Calculated properties

Calculations on a nanosheet of hexagonal GaS (P-6m2) (1-layer) with DFT (LDA) yield a calculated smallest direct gap of 2.807 eV. Measurements on bulk GaS (hexagonal, P63/mmc) find a smallest direct gap of 3.05 eV.

With DFT-PBEsol, we obtain for tetragonal Au4Mn (I4/m) a formation energy of -0.1 eV/atom.

Calculations on orthorhombic NiPtSi2 (Pmc2_1) with DFT-PBEsol yield a density of states within about 0.4 eV of the Fermi level of 0.250 states/eV per atom.

Calculations on a sheet of Bi2Te3 (R-3m) (2 layers) with PBE+rVV10L yield an ionization potential of 5.1 eV. In experiments on Bi2Te3 (R-3m), the ionisation energy is 5.3 eV (photoemission threshold).

Calculations on B2 PdAl (110) (Pm-3m) (6.5 Å thin film) with DFT-PBEsol yield a mean distance to the nearest neighbour of 2.585 Å, a distance between the film's outermost nuclei of 4.395 Å and a shortest distance between two atoms of 2.532 Å.

With DFT-r2SCAN, we obtain for tetragonal ordered Sc0.75Al0.25N (100) (I4/mmm) (6.6 Å thin film) an ionization potential of 3.7 eV.

Calculations on the (11-20) surface of brizziite (NaSbO3) (5.3 Å thin film) with DFT-HSE06 (remark: doubtful: the cells may differ in a second way, such as a distortion that only some of them made, so their differences needn't come from the stated change) yield a calculated band gap of 4.0 eV. Experimentally, bulk NaSbO3 (ilmenite, R-3) has a band gap of 3.6 eV.

With DFT-r2SCAN, we obtain for trigonal CrMo3N4 (10-10) (P-3m1) (4.9 Å thin film) (remark: doubtful) a density of states within about 0.2 eV of the Fermi level of 0.541 states/eV per atom.